formula  space group  system  method  remark  result
hexagonal As1 C2 In1 V4(11$\bar{2}$0) slab  P$\bar{6}$m2  4.5 Å thick film  DFT-HSE06  -  N(E) within ~0.2 eV of E$_F$ 0.295 states/eV per atom
orthorhombic B1 Ru3(110) slab  Cmcm  5.3 Å thick film  optB88-vdW  -  N(E) within ~0.2 eV of E$_F$ 1.114 states/eV per atom
hexagonal B6 Cr1 V2  P6/mmm  -  rMS-RPBEl  -  N(E) within ~0.2 eV of E$_F$ 0.405 states/eV per atom; near-E$_F$ spin polarization 1.47 %; maximum site-projected spin moment 1.526 Bohr magnetons
tetragonal La5 Ru1 Te4  I4/m  -  r2SCAN+SOC  -  N(E) within ~0.2 eV of E$_F$ 0.769 states/eV per atom
Ta2Ru  P4/mmm  (101) surface, 12.1 Å film  TASK  -  N(E) within ~0.2 eV of E$_F$ 0.718 states/eV per atom
Ni3 Rh2  -  (001) film, ~13 Å thick ({110} of the parent cubic lattice)  DFT-r2SCAN  -  N(E) within ~0.2 eV of E$_F$ 1.005 states/eV per atom; near-E$_F$ spin polarization -61.16 %; maximum site-projected spin moment 1.085 Bohr magnetons
hexagonal Ir1 La1 Sb1(10$\bar{1}$0) slab  P$\bar{6}$2m  12.9 Å thick film  DFT-r2SCAN  -  N(E) within ~0.2 eV of E$_F$ 0.449 states/eV per atom
ZrNiCuSi2  I-4m2  -  DFT-HSE06  -  N(E) within ~0.2 eV of E$_F$ 0.201 states/eV per atom
tetragonal Ga3 Nb4 Ta1(101) slab  I4/mcm  9.1 Å thick film  DFT-HSE06  doubtful: the average over energy may be far from the value at the Fermi level itself, and can even change the other way  N(E) within ~0.2 eV of E$_F$ 0.622 states/eV per atom
MgScIrNi  F-43m  (110) surface, 6.6 Å film  DFT-PBEsol  -  N(E) within ~0.2 eV of E$_F$ 0.513 states/eV per atom
VMo2C2  R-3m  -  mBEEF  -  N(E) within ~0.2 eV of E$_F$ 0.525 states/eV per atom
cubic Ni1 Ru1 Y2  Fm$\bar{3}$m  -  DFT-PBEsol  -  N(E) within ~0.2 eV of E$_F$ 0.563 states/eV per atom; average electron speed at the Fermi level 4.015 10⁵ m/s